When tricarbonyl(1,3-cyclohexadiene)ruthenium adsorbed on a full inhibitor layer of ethanol (bound by EtOH → C2H5O* + ½ H2; 6.7 per nm²), less one molecule per cell, on clean (100) surface of TiN (1.78 nm² surface unit cell) is calculated with transition-state theory on r2SCAN+rVV10 (remark: not checked against measurements; with estimated vibrations), the Arrhenius activation energy of molecular desorption (250 °C) is 0.60 eV, the log10 of the prefactor of molecular desorption in s⁻¹ (250 °C) is 18.1, the log10 of the rate constant of molecular desorption in s⁻¹ (150 °C) is 10.9 and the log10 of the rate constant of molecular desorption in s⁻¹ (250 °C) is 12.3.
When the reaction [C4H9S]* + HfCl4 → Cl* + [C4H9S]HfCl3 at a full inhibitor layer of butanethiol (bound by BuSH + NH2* → C4H9S* + NH3; 3.8 per nm²), less one molecule per cell, on amino-functionalized HfO$_2$(001) (monoclinic phase, μ-NH$_2$ coverage 3.8/nm², μ-OH coverage 3.8/nm²) (1.06 nm² supercell, gas pressure 10 Pa) is calculated with transition-state theory on HSE06-D3(BJ)//r2SCAN+rVV10 (remark: not checked against measurements; in the adsorbed product the ligand only bridges to the surface; no saddle was found; the product can fall back, so it assumes a further step that takes 1 s; the products lie above the transition state; the slab has a lower form; with estimated vibrations), the log10 of the net rate per site in s⁻¹, ignoring competing reactions (150 °C) is -10.1, the log10 of the net rate per site in s⁻¹, ignoring competing reactions (250 °C) is -8.1 and the log10 of the net rate per site in s⁻¹, ignoring competing reactions (350 °C) is -5.4.
When bis(ethylcyclopentadienyl)ruthenium adsorbed on a full inhibitor layer of butanethiol (bound by BuSH → C4H9S* + ½ H2; 5.0 per nm²), less one molecule per cell, on Mo(110) + (2×1)-O(3-fold hollow) at θ = 1/2 (1.82 nm² supercell, gas pressure 10 Pa) is calculated with transition-state theory on optB88-vdW//r2SCAN+rVV10 (remark: not checked against measurements; a better pose may have been missed; the reference layer relaxed to a lower form; with estimated vibrations), the log10 of the equilibrium fractional coverage by the intact molecule, ignoring reactions (250 °C) is -7.0.
When SiH3(NSi2H6) adsorbed on a full inhibitor layer of aniline (bound by aniline → C6H6N* + ½ H2; 5.4 per nm²) on Cu (111), bare (1.48 nm² surface unit cell) is calculated with transition-state theory on optB88-vdW//r2SCAN+rVV10 (remark: not checked against measurements; with estimated vibrations), the log10 of the rate constant of molecular desorption in s⁻¹ (150 °C) is 11.5, the log10 of the rate constant of molecular desorption in s⁻¹ (250 °C) is 12.4 and the log10 of the rate constant of molecular desorption in s⁻¹ (350 °C) is 13.0.